Simulation summary

Crystal  Symmetry  System  Method  Remark  Magnetic moment per atom [μ_B/atom]
Fe  -  (0001) film, about 10 Å thick, with Ru for the outermost Fe  LDA  -  0.1
Fe3CoNi2Sn6  Cmmm, no. 65  -  PBE  -  0.5
CrNbSe3S  -  sheet  PBEsol  -  0.4
CoPt2Ni3  -  thin (100)-oriented layer, around 13 Å in thickness, indices relative to the ordered structure's axes, outermost Pt exchanged for Al  PBE+rVV10L  -  0.6
VNbO4  Imm2, no. 44  -  RPBE  -  0.3
FeMoSi2  P21, no. 4  (100) surface plane, film thickness 9.3 Å  PBEsol  -  0.3
HfVS4  P2/m, no. 10  2D slab, 4 monolayers  LDA  -  0.1
NiAs-type CrSb  -  (10-10) surface plane, film thickness 10.4 Å  LDA  doubtful: a reported test of magnetic order or of stability may not show what is said of it  1.5
Pb2ZrRuO6  I4/m, no. 87  -  revTPSS  -  0.2
VSnSe4  P2/m, no. 10  2D slab, 2 monolayers  PBE+D3(BJ)  -  0.2
NiFe  P-6m2, no. 187  (11-20) surface plane, film thickness 6.3 Å  PBE  -  1.8
BaEuO2  P4/mmm  -  HSE06  -  1.8
B2 NiMn  Pm-3m  (110) surface, 8.1 Å film  PBEsol  -  2.2
Co  Fm-3m  (001) surface, 12.1 Å film  PBEsol  -  1.7
rutile VO2  P42/mnm, no. 136  (001) surface plane, film thickness 4.2 Å  vdW-DF-cx  -  0.1
RhCo  -  (100) film, about 8 Å thick ({0001} on the underlying hexagonal axes), with Ru for the outermost Co  PBEsol  -  0.4